Simulation summary

Task: estimate the LAK on r2SCAN geometries result for a Ga atom (bonded to 4 O; 3.07 Å from the defect) at interstitial H (charge -1; as H on metal; nearest metals Ga at 1.7 Å, Zn at 1.7 Å, Zn at 2.8 Å, Ga at 3.1 Å and Zn at 3.2 Å) in a-InGaZnO4 (remark: such values missed their lab check; a learned potential made the glass; usually not the lowest form at this charge).
Answer: ⁷¹Ga quadrupolar coupling constant C_Q 18.4 MHz

Task: estimate the DFT (r2SCAN) result for a Ga atom (bonded to 5 O; to 4 O without the defect; 3.29 Å from the defect) at an O vacancy (charge +2; the missing O was bonded to 1 In, 1 Ga and 1 Zn; nearest metals In at 2.4 Å, Zn at 2.4 Å, Ga at 3.2 Å, Ga at 3.3 Å and In at 3.4 Å) in amorphous oxide with a metal composition of In:Ga:Zn = 1:3:2 (remark: such values missed their lab check; a learned potential made the glass; includes a lasting rearrangement of the glass).
Answer: ⁷¹Ga quadrupolar coupling constant C_Q 12.5 MHz and quadrupole asymmetry parameter η 0.43

Task: estimate the HSE06 on r2SCAN geometries result for a Ga atom (bonded to 4 O; 3.71 Å from the defect) at an O vacancy holding one H (charge +1; as H on metal; the missing O was bonded to 2 In, 1 Ga and 1 Zn; nearest metals Zn at 1.9 Å, In at 2.2 Å, Ga at 2.4 Å, In at 2.6 Å and Zn at 3.1 Å) in amorphous oxide with a metal composition of In:Ga:Zn = 2:1:2 (remark: such values missed their lab check; a learned potential made the glass).
Answer: ⁷¹Ga quadrupolar coupling constant C_Q 10.3 MHz

Task: estimate the LAK on r2SCAN geometries result for a Ga atom (bonded to 6 O; 3.69 Å from the defect) at interstitial H (charge +1; as a hydroxyl; nearest metals Ga at 2.3 Å, Zn at 2.5 Å, Ga at 2.5 Å, Ga at 2.5 Å and Zn at 2.8 Å) in amorphous oxide with a metal composition of In:Ga:Zn = 1:4:1 (remark: such values missed their lab check; a learned potential made the glass).
Answer: ⁷¹Ga quadrupolar coupling constant C_Q 11.5 MHz